With B3LYP-D4/C-PCM with no outer waters, we obtain for aqueous-phase [Zr(C5H7O2)2(OH)2] (distorted octahedral, singlet, ligand bound by 4 carbonyl O; ligand, in any protonation state: acetylacetonate) a shortest bond length from Zr to the ligand's carbonyl O of 2.133 Å, a longest bond length from Zr to the ligand's carbonyl O of 2.193 Å and a bond distance between zirconium and the hydroxyl oxygen of 1.996 Å.